Computed values

- monoclinic K3Na2TlF6 (space group No. 12): r²SCAN shifted to the HSE06 gap principal index of refraction at λ = 589 nm with vibration direction 38° from c 1.54, RI at 589 nm (vibration direction 25° from a) 1.56, nb(589 nm) 1.58